Computed values

Within r2SCAN meta-GGA, SrCoO6Br in No. 149 (under uniaxial strain of -1% in the [0001] direction) is found to have a lattice constant a of 4.882 Å, a lattice constant c of 5.386 Å, a density of 4.816 g/cm³, a mean distance to the nearest neighbour of 1.897 Å, a shortest distance from O to its first shell of neighbours of 1.817 Å and a longest distance from O to its first shell of neighbours of 1.873 Å.

Sc3BiSeTe5 in No. 8 ((100) in-plane biaxial strain of -2%) was studied in r²SCAN+rVV10, where its lattice constant a equals 20.82 Å, its lattice constant b equals 4.030 Å, its lattice constant c equals 7.068 Å, its density equals 5.975 g/cm³, its mean distance to the nearest neighbour equals 2.856 Å and its shortest distance from Se to its first shell of neighbours equals 2.846 Å.

Zr2SnS2Se4 in No. 156 was studied in r²SCAN+D3(BJ), where its lattice constant a equals 3.754 Å, its lattice constant c equals 18.24 Å, its density equals 5.081 g/cm³, its mean distance to the nearest neighbour equals 2.640 Å, its shortest distance from S to its first shell of neighbours equals 2.565 Å and its longest distance from S to its first shell of neighbours equals 2.601 Å.

Within DFT (PBEsol), ordered Ge0.75Si0.25 in No. 160 is found to have a lattice constant a of 3.963 Å, a lattice constant c of 19.41 Å, a density of 4.641 g/cm³ and a mean distance to the nearest neighbour of 2.412 Å.

Within r2SCAN meta-GGA, CsKPdH2 in No. 107 is found to have a lattice constant a of 4.311 Å, a lattice constant c of 13.21 Å, a density of 3.795 g/cm³ and a mean distance to the nearest neighbour of 2.221 Å.

Cd4Zn3S6Se in No. 160 (at 2 GPa) was studied in HSE06 hybrid DFT, where its lattice constant a equals 3.989 Å, its lattice constant c equals 69.50 Å, its density equals 4.769 g/cm³, its mean distance to the nearest neighbour equals 2.423 Å, its shortest distance from Zn to its first shell of neighbours equals 2.321 Å and its longest distance from Zn to its first shell of neighbours equals 2.434 Å.

Li3Tl2Br5 in No. 12 was studied in r2SCAN meta-GGA, where its lattice constant a equals 14.63 Å, its lattice constant b equals 4.218 Å, its lattice constant c equals 10.16 Å, its density equals 4.948 g/cm³, its mean distance to the nearest neighbour equals 2.705 Å and its β of the conventional cell equals 117.4 °.

VMnGa in No. 107 was studied in r2SCAN meta-GGA, where its lattice constant a equals 2.967 Å, its lattice constant c equals 8.520 Å, its density equals 7.778 g/cm³, its mean distance to the nearest neighbour equals 2.458 Å, its shortest distance from Ga to its first shell of neighbours equals 2.581 Å and its longest distance from Ga to its first shell of neighbours equals 2.967 Å.